First-principles data

## non-crystalline InGaZnO4 formed by cooling at 270 kelvin per picosecond, In atom (bonded to 5 O and 1 H; to 5 O without the defect; 2.06 Å from the defect) at interstitial H (charge -1; as H on metal; nearest metals Zn at 1.6 Å, In at 2.1 Å, Ga at 2.3 Å, Ga at 2.9 Å and Ga at 3.0 Å)
r2SCAN results
remark: such values missed their lab check, which had only other elements; a learned potential made the glass; usually not the lowest form at this charge; the sign means little, as η is near 1
indium-115 quadrupolar coupling C_Q: 125 MHz
electric field gradient asymmetry parameter: 0.96

## In2O3 (amorphous), In atom (neighbours O at 2.15, 2.18, 2.19 and 2.42 Å; H at 1.80 Å; nearest metal In at 3.19 Å; 1.8 Å from the defect) at an O vacancy holding two H (charge +2; as one H on metal and a hydroxyl; the missing O was bonded to 4 In; nearest metals In at 2.0 Å, In at 2.3 Å, In at 2.4 Å, In at 3.0 Å and In at 3.7 Å)
HSE06 on r²SCAN geometries results
remark: such values missed their lab check, which had only other elements; a learned potential made the glass
indium-115 quadrupolar coupling C_Q: -355 MHz
electric field gradient asymmetry parameter: 0.51